| Compound | Symmetry | Functional | Result |
|---|---|---|---|
| CaRhGa | #62 | r2SCAN meta-GGA | Ca-3d N(EF) per eV per Ca atom 0.25; Rh-4d N(EF) per eV per Rh atom 0.36; Ga-4s N(EF) per eV per Ga atom 0.049; Ga-4p N(EF) per eV per Ga atom 0.45 |
| Hf2Pd9Zn | P4/mmm | r2SCAN meta-GGA | Hf-5d N(EF) per eV per Hf atom 0.36; Pd-4d N(EF) per eV per Pd atom 0.41; Zn-3d N(EF) per eV per Zn atom 0.016 |
| La2Rh7P4 | Pmn21 | r2SCAN meta-GGA | La-5d N(EF) per eV per La atom 0.37; La-4f N(EF) per eV per La atom 0.064; Rh-4d N(EF) per eV per Rh atom 0.51; P-3p N(EF) per eV per P atom 0.26 |
| MgPt6Zn8 | #148 | r2SCAN meta-GGA | Pt-5d N(EF) per eV per Pt atom 0.23; Zn-3d N(EF) per eV per Zn atom 0.011 |